Simulation summary

Q: What does r2SCAN give for an O atom (bonded to 2 In, 1 Ga and 1 Zn; 2.68 Å from the defect) at an O vacancy (charge 0; the missing O was bonded to 2 In and 2 Zn; nearest metals In at 1.7 Å, Zn at 1.9 Å, In at 2.1 Å, Zn at 2.1 Å and Ga at 3.4 Å) in amorphous InGaZnO4 of low density (5.24 g/cm³) (remark: not checked against measurements; a learned potential made the glass; with the core hole its sign may differ)?
A: The initial-state chemical shift of the O 1s binding energy from its mean in the defect-free film is -0.08 eV and the defect-induced initial-state shift in the O 1s binding energy of the same atom is 0.05 eV.